formula & space group & functional & remark & hole mass (harmonic mean over directions) [m_e] \\
\hline
Al$_2$GaPO$_7$ & Cm & r2SCAN+D4 & doubtful & 3.466 \\